Calculated properties

With DFT (r2SCAN), we obtain for Eu3CrO6 (No. 36) a Cr magnetic moment of 1.50 μB.
Calculations on Mn2Pt5Cu (No. 139) with DFT (r2SCAN) yield a Mn magnetic moment of 4.05 μB and a Cu magnetic moment of 0.04 μB.
Calculations on NbRu4Sn3 (No. 139) with DFT (r2SCAN) yield a Ru magnetic moment of 0.24 μB.
With DFT (r2SCAN), we obtain for K2MoH7 (No. 15) a Mo magnetic moment of 0.46 μB.